* tetragonal CuYCa2 (P4mm): r²SCAN single-crystal elastic constant C11 69.8 GPa, single-crystal elastic constant C12 9.0 GPa, single-crystal elastic constant C13 17.8 GPa, single-crystal elastic constant C33 54.3 GPa, single-crystal elastic constant C44 16.7 GPa, single-crystal elastic constant C66 14.4 GPa
* monoclinic Pb2Rb2CsBr7 (C2/m): r2SCAN shifted to the HSE06 gap + SOC theoretical energy difference ΔE (absorption onset minus band gap) 0.00 eV, lowest photon energy with direct absorption coefficient α_dir ≥ 10 μm⁻¹ 2.64 eV, direct optical absorption coefficient α at λ = 589 nm 4.7 per μm, ideal solar cell efficiency for a 0.5 μm thick absorber with direct absorption only 25.4 %